Computed values

zircon-type cerium vanadate by SCAN -> unit-cell parameter a 7.351 angstrom, unit-cell parameter c 6.447 angstrom [observed: a = 7.354, c = 6.488 Å (wakefieldite, zircon type, natural mineral with small Pb content)]
spinel manganese ferrite by HSE -> unit-cell parameter a 8.508 angstrom [observed: a = 8.507 Å (spinel)]